Calculated properties

Task: estimate the PBEsol result for the (010) facet of vanadium dioxide (VO2) (Pnma, #62) (7.6 Å film).
Answer: magnetization M 0.3 μB per atom

Q: What does PBE give for a 2D slab of NiTiCl6 (R3, #146) (1 layer)?
A: The magnetization M is 0.2 μB per atom.